Simulation summary

| formula | space group | case | theory | result |
|---|---|---|---|---|
| ScNiAl2 | Cmcm | (041) surface plane, spin polarisation off | r2SCAN | electron work function 3.92 eV |
| cubic MnTi2O4 | - | (111) surface plane | r2SCAN | surface energy σ 1.30 J/m² |
| ordered Mg0.5Cd0.5S | I-42d | - | HSE06 | calculated electronic band gap 3.25 eV |
| Li2Cu2SiTe4 | Pnma | - | r2SCAN | shear modulus μ 20 GPa; E-modulus 51 GPa |
| Mg5Zn2O7 | C2/m | - | HSE06 | ΔH_f -2.40 eV per atom |
| CsRuIr2As3 | F222 | (001) surface, slab: large | the study of adsorption in BEEF-vdW (on RPBE's structures) | BEEF-vdW ensemble uncertainty in the O adsorption energy 0.13 eV; BEEF-vdW ensemble spread in ΔE_ads(H2O) 0.21 eV; σ_BEEF-vdW(ΔE_ads(O) − ΔE_ads(H2O)) 0.16 eV |
| BaHfN2 | P4/nmm | - | r2SCAN+rVV10 | average volume per atom 17.7 Å^3/atom |
| CuReO4 | I-4 | - | r2SCAN | net magnetization 0.00 μB per atom |
| MnCo | Pm-3m | - | r2SCAN | average vacancy-set energy 2.39 eV |
| CuSi2P3 | Cc | - | an optimally tuned hybrid (PBE-based) | optimally tuned short-range exact-exchange fraction 21.6 %; spread of the Wannier function used for tuning 3.03 Å² |
| Bi2TeS2 | Pnma | (100) surface plane | r2SCAN+rVV10 | IP 5.53 eV |
| NaLu2CuSe4 | P2/m | - | an optimally tuned hybrid with spin-orbit coupling | calculated electronic band gap 2.48 eV |
| CrIrAu | P4/nmm | - | r2SCAN | shear modulus μ 77 GPa; E-modulus 201 GPa |
| CdZnSi2As4 | I-4 | - | HSE06 | calculated direct band gap 1.69 eV; calculated band gap including spin-orbit coupling 1.61 eV |
| In2GeS2 | P-3m1 | - | optB86b-vdW | net magnetization 0.00 μB per atom |
| Hf3PbC2 | P63/mmc | - | r2SCAN | average volume per atom 16.1 Å^3/atom |